compound & space group & case & functional & remark & surface formation energy [J/m^2] \\
\hline
(110) NbTa2Hf2C5 surface & I4/mmm & 9.0 Å thick film & HISS & doubtful: it includes the strain energy of another functional's geometry & 1.7 \\
(100) GdSr2O4 surface & Pbam & 12.2 Å thick film & GGA-PBEsol & - & 1.2 \\
(001) Al2IrSc surface & Cmcm & 10.5 Å thick film & HSE06 & doubtful: it includes the strain energy of another functional's geometry & 1.7 \\
(001) barium metatitanate surface & C2/c & 8.9 Å thick film & HISS & doubtful: it includes the strain energy of another functional's geometry & 0.7 \\
(11-20) AISe surface & R-3m & 5.9 Å thick film & GGA-PBEsol & - & 0.6 \\
(10-10) Al3CuY2 surface & P63/mmc & 14.3 Å thick film & BEEF-vdW & doubtful: it includes the strain energy of another functional's geometry & 1.4 \\
(11-20) Sr3NBi surface & P63/mmc & 10.9 Å thick film & HSE06 & doubtful: it includes the strain energy of another functional's geometry & 0.7 \\
(100) Pd2NpSi2 surface & I4/mmm & 6.0 Å thick film & PET-OMat-S (machine-learned potential) & not the ground state & 1.5 \\
(001) In2Hf surface & I41/amd & 13.4 Å thick film & GGA-PBEsol & - & 1.3 \\
(11-20) BeBaPH surface & P3m1 & 17.9 Å thick film & GGA-PBEsol & - & 0.6 \\
(111) SnFe3 surface & Pm-3m & 4.3 Å thick film & LDA & doubtful: it includes the strain energy of another functional's geometry & 1.7 \\
(110) Ag7Au3 surface & C2/m & 7.8 Å thick film & GGA-PBEsol & - & 1.2 \\
(110) La5Mg4Ca surface & P4/mmm & 5.6 Å thick film & r²SCAN & - & 0.7 \\
La2PAs & P4/mmm & (110) surface, 9.1 Å film & GGA-PBEsol & - & 0.7 \\
(001) Fe4HfGe6 surface & I-42m & 13.0 Å thick film & GGA-PBEsol & - & 2.1 \\
(11-20) SnPbSe2 surface & R-3m & 10.6 Å thick film & HISS & doubtful: it includes the strain energy of another functional's geometry & 0.4 \\
(100) HgCd4S4Te surface & Imm2 & 8.5 Å thick film & HSE06 & - & 0.3 \\
(010) HgAgRbSe2 surface & C2/m & 6.6 Å thick film & r²SCAN & - & 0.2 \\
(110) MoWNbTa surface & P4mm & 6.8 Å thick film & LDA & doubtful: it includes the strain energy of another functional's geometry & 3.2 \\
(100) CuAuSr2 surface & P21/m & 11.5 Å thick film & GGA-PBEsol & - & 0.6 \\
RbNbCl6 & R-3 & (11-20) surface, 4.7 Å film & GGA-PBEsol & - & 0.0 \\
(110) Ti6C5 surface & C2/m & 8.7 Å thick film & LDA & doubtful: it includes the strain energy of another functional's geometry & 3.1 \\
(010) CoAgF4 surface & Cmmm & 14.5 Å thick film & r²SCAN & not the ground state & 0.2 \\
(11-20) WNbHfC3 surface & P3m1 & 9.5 Å thick film & r²SCAN & - & 3.0 \\